First-principles data

We ran DFT (r2SCAN) on Si substituting for N (site 2 of 6) in In2GaAl3N6 [Pm] (4.17% Si) and found that its total magnetic moment per cell is 1 Bohr magnetons and its highest spin moment of any atom is 0.218 Bohr magnetons.

When a neutral vacancy on the Cu sublattice (VCu) in Co4 Cu1 Ni1 [P-6, no. 174] (36-atom host supercell) is calculated with mBEEF (remark: doubtful), the total magnetic moment per cell is 48.67 Bohr magnetons.

When a neutral Co antisite on the Os site (CoOs) in tetragonal Sr2CoOsO6 (40-atom host supercell) is calculated with HSE03, the total magnetic moment per cell is 23 Bohr magnetons and the highest spin moment of any atom is 3.139 Bohr magnetons.

We ran mBEEF on a neutral vacancy on the Cl sublattice (VCl) (site 2 of 2) in Cl2 Mo1 O2 [Cc, no. 9] (30-atom host supercell) and found that its total magnetic moment per cell is 1 Bohr magnetons and its highest spin moment of any atom is 0.680 Bohr magnetons.

We ran DFT-LDA on Se substituting for Br (site 1 of 2) in Sc7CoBr12 [R-3] (8.33% Se) and found that its total magnetic moment per cell is 0.970 Bohr magnetons and its highest spin moment of any atom is 0.203 Bohr magnetons.

We ran DFT (PBEsol) on a neutral B interstitial in BaBAsO5 [P3121] (24-atom cell) and found that its total magnetic moment per cell is 1 Bohr magnetons and its highest spin moment of any atom is 0.148 Bohr magnetons.

We ran hybrid DFT (HSE06) on a substitutional Sn impurity at the As site (SnAs) in Ag1 Al3 As2 Se2 [P-4m2, no. 115] (site fraction 1/8) (remark: doubtful) and found that its total magnetic moment per cell is 0.999 Bohr magnetons.

We ran DFT (PBEsol) on a neutral K vacancy (next to 3 As, 3 K and 3 Rb) in RbK5As2 [P3m1] (24-atom cell) and found that its total magnetic moment per cell is 1 Bohr magnetons and its highest spin moment of any atom is 0.209 Bohr magnetons.